crystal  space group  case  theory  remark  result
SrCF  C2/m  (010) surface plane, film thickness 10.2 Å  HSE06 hybrid DFT  -  surface energy 0.64 J/m²
Ta₈Co  I4/mmm  (110) surface plane, film thickness 6.8 Å  r²SCAN+rVV10  doubtful: it includes the strain energy of another functional's geometry  surface energy 3.06 J/m²
VFe2Sn3  Cmmm  -  DFT (PBEsol)  -  net moment 0.71 μB per atom
Ni5Co2Cu4  Cm  -  DFT (PBEsol)  -  net moment 0.53 μB per atom
Hf₂Pt₂S₃Se₅  Cm  two-dimensional crystal, thickness 1 layer  r²SCAN+D3(BJ)  doubtful  electron affinity 4.98 eV
IrPS3Se  C2/m  -  MACE-MPA-0+D3(BJ) (machine-learned potential)  -  lowest optical phonon at the zone centre (negative if imaginary) 67.71 cm⁻¹
SrHfP₂  R3m  Te_P (6-fold site), substituted fraction x = 1/14  r²SCAN+SOC  -  density of states within about 0.4 eV of the Fermi level 0.190 states/eV per atom
VMo4Ir5  P4/mmm  -  SevenNet-0 (machine-learned potential)  -  energy of formation -0.39 eV per atom
Ca₄Mg  P-42₁c  -  HSE06 hybrid DFT  -  density of states within about 0.2 eV of the Fermi level 0.865 states/eV per atom
Hf2MnB2  P4/mbm  Re substituting for Mn, 1 in 6  r2SCAN meta-GGA  -  lattice constant a 6.094 Å; lattice constant c 3.345 Å; mean distance from the doped site to its 12 nearest neighbours 2.700 Å; change in volume per atom 1.028 %
Ba3Sn2O7  Cmmm  S substituting for O (site 4 of 4), 1 in 14  r2SCAN meta-GGA  -  calculated widest gap near the Fermi level 1.948 eV; calculated gap between filled and empty levels 1.948 eV
Fe2AlGe  Pm-3m  Ga substituting for Ge (site 1 of 2), 1 in 8  MACE-MPA-0 (machine-learned potential)  -  substitution energy -0.06 eV